Computed values

LaAlSe2 [No. 4]
functional: r2SCAN
CBM effective mass: 0.52 m₀

NaInGeF6 [No. 149]
functional: PBEsol
CBM effective mass: 0.61 m₀

Rb2AgBi [No. 63]
functional: LDA
CBM effective mass: 0.16 m₀

TlAlPAs [No. 9]
functional: TM
CBM effective mass: 0.07 m₀

HfSn2S4Se2 [No. 8]
functional: rVV10
remark: doubtful: the gap is so narrow that the bands may be inverted
CBM effective mass: 0.80 m₀

Li6OTe2 [P-3m1]
functional: HSE06
CBM effective mass: 0.64 m₀

SrSnN2 [No. 122]
functional: PBEsol+D3(BJ)
CBM effective mass: 0.22 m₀

Ti2Pt2PbSi [No. 115]
functional: r2SCAN
remark: doubtful
CBM effective mass: 1.10 m₀